Computed values

Task: estimate the DFT-PBE result for LuLaK<sub>2</sub>S<sub>4</sub> [C2/m].
Answer: mean distance between the potassium site and the 6 closest atoms 3.240 Å